Calculated properties

r²SCAN gives a neutral missing La atom (V_{La}) in BaCaLa (space group P4/nmm, no. 129) (24-atom simulation cell) an average outward movement of the atoms coordinating the defect site of -0.288 angstrom and a maximum host-atom displacement Δr_max of 0.555 angstrom.
r²SCAN gives a neutral missing Y atom (V_{Y}) in YRh₄Si₂ (space group P4₂/mnm, no. 136) (28-atom simulation cell) an average outward movement of the atoms coordinating the defect site of -0.021 angstrom and a maximum host-atom displacement Δr_max of 0.239 angstrom.
r²SCAN gives a neutral missing Ti atom (V_{Ti}) in Ti₂WSi₂ (space group P4/mbm, no. 127) (30-atom simulation cell) an average outward movement of the atoms coordinating the defect site of -0.157 angstrom and a maximum host-atom displacement Δr_max of 0.261 angstrom.
r²SCAN gives a neutral Ge vacancy in YIr6Ge3Si (space group P-6m2) (33-atom cell) an average outward movement of the atoms coordinating the defect site of -0.031 angstrom and a maximum host-atom displacement Δr_max of 0.237 angstrom.
r²SCAN predicts that a neutral missing Al atom (V_{Al}) (site 3 of 4) in ordered Ga₀.₂Al₀.₈N (space group Cm, no. 8) (50-atom simulation cell) has an average outward movement of the atoms coordinating the defect site of 0.214 angstrom and a maximum host-atom displacement Δr_max of 0.218 angstrom.
r²SCAN predicts that neutral antisite Sn on the Pd sublattice (Sn_{Pd}) (site 3 of 5) in CrPd₁₂Sn₃ (space group P4/mmm, no. 123) (32-atom simulation cell) has an average outward movement of the atoms coordinating the defect site of -0.012 angstrom and a maximum host-atom displacement Δr_max of 0.050 angstrom.
r²SCAN gives a neutral Pt-on-Cu antisite (site 2 of 3) in Pt6AuCu5 (space group Immm) (36-atom cell) an average outward movement of the atoms coordinating the defect site of 0.032 angstrom and a maximum host-atom displacement Δr_max of 0.058 angstrom.
r²SCAN gives neutral antisite Ag on the Au sublattice (Ag_{Au}) (next to 1 Ag, 1 Pd and 6 Sn) in Pd₃Au₄AgSn₈ (space group P3̄m1, no. 164) (48-atom simulation cell) an average outward movement of the atoms coordinating the defect site of 0.009 angstrom and a maximum host-atom displacement Δr_max of 0.031 angstrom.
r²SCAN predicts that a neutral missing Ag atom (V_{Ag}) (4-fold site) in Ag₃As₂O₈ (space group P1̄, no. 2) (26-atom simulation cell) has an average outward movement of the atoms coordinating the defect site of 0.048 angstrom and a maximum host-atom displacement Δr_max of 0.494 angstrom.
r²SCAN predicts that a neutral Sc vacancy (12-fold site) in Sc4ZrCu (space group P4/mmm) (24-atom cell) has an average outward movement of the atoms coordinating the defect site of 0.025 angstrom and a maximum host-atom displacement Δr_max of 0.071 angstrom.
PBEsol predicts that a neutral Mn-on-Cu antisite in GdMn4Cu3O12 (space group Im-3) (40-atom cell) has an average outward movement of the atoms coordinating the defect site of -0.022 angstrom and a maximum host-atom displacement Δr_max of 0.038 angstrom.
r²SCAN gives neutral antisite Fe on the Nb sublattice (Fe_{Nb}) in Nb₂FeB₂ (space group P4/mbm, no. 127) (30-atom simulation cell) an average outward movement of the atoms coordinating the defect site of -0.037 angstrom and a maximum host-atom displacement Δr_max of 0.060 angstrom.
r²SCAN gives neutral antisite Cu on the Au sublattice (Cu_{Au}) (next to 3 Au) in La₂Au₃Cu (space group Pmm2, no. 25) (24-atom simulation cell) an average outward movement of the atoms coordinating the defect site of -0.154 angstrom and a maximum host-atom displacement Δr_max of 0.159 angstrom.
r²SCAN gives a neutral missing Ge atom (V_{Ge}) in NiGe₂ (space group Fm3̄m, no. 225) (24-atom simulation cell) an average outward movement of the atoms coordinating the defect site of 0.052 angstrom and a maximum host-atom displacement Δr_max of 0.098 angstrom.
r²SCAN predicts that a neutral Mo vacancy in W3Mo3Al2 (space group R32) (32-atom cell) has an average outward movement of the atoms coordinating the defect site of -0.007 angstrom and a maximum host-atom displacement Δr_max of 0.088 angstrom.
r²SCAN predicts that a neutral As vacancy (site 3 of 4) in Al4B3P3As4 (space group R3m) (56-atom cell) (remark: doubtful: the result may have an error that comes from the set-up or the analysis) has an average outward movement of the atoms coordinating the defect site of 0.248 angstrom.
r²SCAN gives neutral antisite Se on the As sublattice (Se_{As}) (site 3 of 3) in Sc₆As₅Se (space group C2/m, no. 12) (36-atom simulation cell) an average outward movement of the atoms coordinating the defect site of 0.055 angstrom and a maximum host-atom displacement Δr_max of 0.058 angstrom.
r²SCAN predicts that a neutral Zn-on-Hf antisite (18-fold site) in Hf3Cu2Zn9 (space group C2/m) (28-atom cell) has an average outward movement of the atoms coordinating the defect site of 0.003 angstrom and a maximum host-atom displacement Δr_max of 0.057 angstrom.
r²SCAN predicts that a neutral missing Sr atom (V_{Sr}) (site 1 of 2) in Sr₃TaGa₂O₉ (space group P3̄m1, no. 164) (30-atom simulation cell) has an average outward movement of the atoms coordinating the defect site of 0.036 angstrom and a maximum host-atom displacement Δr_max of 0.115 angstrom.
r²SCAN gives a neutral missing Ir atom (V_{Ir}) (next to 6 Ir and 6 Ru) in Ru₄Ir₅ (space group I4/mmm, no. 139) (27-atom simulation cell) an average outward movement of the atoms coordinating the defect site of 0.009 angstrom and a maximum host-atom displacement Δr_max of 0.033 angstrom.
r²SCAN+D3(BJ) predicts that neutral antisite In on the Ga sublattice (In_{Ga}) (site 2 of 5) in In₃Ga₅Se₆S₂ (space group Pm, no. 6) (32-atom simulation cell) has an average outward movement of the atoms coordinating the defect site of 0.139 angstrom and a maximum host-atom displacement Δr_max of 0.194 angstrom.
r²SCAN gives neutral antisite Mo on the Nb sublattice (Mo_{Nb}) in Nb₃Mo₅ (space group Im3̄m, no. 229) (32-atom simulation cell) an average outward movement of the atoms coordinating the defect site of -0.022 angstrom and a maximum host-atom displacement Δr_max of 0.022 angstrom.
r²SCAN gives a neutral missing Zn atom (V_{Zn}) (site 2 of 3) in ordered Cd₀.₆₂₅Zn₀.₃₇₅S (space group P3m1, no. 156) (48-atom simulation cell) an average outward movement of the atoms coordinating the defect site of 0.121 angstrom and a maximum host-atom displacement Δr_max of 0.187 angstrom.
r²SCAN gives neutral antisite Mg on the Sr sublattice (Mg_{Sr}) in SrMgAgAl₂ (space group Imm2, no. 44) (25-atom simulation cell) an average outward movement of the atoms coordinating the defect site of -0.027 angstrom and a maximum host-atom displacement Δr_max of 0.118 angstrom.